Randomly placed Hf atoms on Ir sites in Ir [Fm-3m] (12.0 per 100 lattice sites) was studied in DFT (PBEsol), where its smallest nearest-neighbour separation between hafnium atoms equals 2.80 angstrom, its shortest Hf–Ir distance equals 2.61 angstrom and its smallest nearest-neighbour separation between iridium atoms equals 2.63 angstrom.